DFT results

At the PBEsol ΔSCF on r²SCAN+rVV10 geometries level, a surface Zn atom (bonded to 4 O; 1.3 Å below the adsorbate-free surface's top heavy atom; one of 2 alike) beside intact adsorbed CO2 on hydroxylated wurtzite ZnO(0001), with 5.6 bridging OH per nm² (coverage 0.92 per nm²) (remark: the slab has an unscreened polarization field; the slab's own field lowers the top's lines by roughly 0.2 eV against the substrate's; its calibration, in a metal, may not carry over; a bond of the surface opens) shows a core-level Zn 2p3/2 binding energy (from the vacuum level of the adsorbate-free surface, calibrated to one measured line) of 1024.47 eV.